DFT results

Task: estimate the HSE06 result for KInP (potassium indium phosphide) (space group P-1, #2).
Answer: calculated band-gap energy 1.14 eV

Q: What does HSE06 give for a (001) film of MgScNi intermetallic (about 8 Å thick (on the ordered crystal's own axes))?
A: The calculated band-gap energy is 0.00 eV.